DFT results

- rhombohedral C3 Ge3 Si4 (R3m), in the Sn<sub>3</sub>Si<sub>4</sub>C<sub>3</sub> lattice: r²SCAN mean distance to the closest neighbouring atom 2.076 Å, first-shell ⟨d⟩ at the Ge site 2.314 Å